First-principles data

compound & space group & functional & result \\
\hline
cadmium cyanamide (CdCN$_{2}$) & R$\bar{3}$m, no. 166 & HSE06 & computed least direct gap 3.70 eV; computed band gap with spin-orbit coupling 3.62 eV \\
InAgZr$_{2}$ & I4/mmm, no. 139 & r2SCAN & absorption of a small sphere in water (400 to 700 nm) 17 μm²/μm³; absorption of a small sphere in water (700 to 1350 nm) 7.5 μm²/μm³ \\
GaNiPr & Pnma, no. 62 & r2SCAN & nearest neighbours (Ni–Ga) 2.47 Å; nearest neighbours (Pr–Ni) 2.94 Å \\
ZnSr$_{3}$O & Pm$\bar{3}$m, no. 221 & r2SCAN+rVV10 & states at the Fermi level per eV per atom of its element (Sr 4d) 0.89; states at the Fermi level per eV per atom of its element (Zn 3d) 0.006; states at the Fermi level per eV per atom of its element (O 2p) 0.012 \\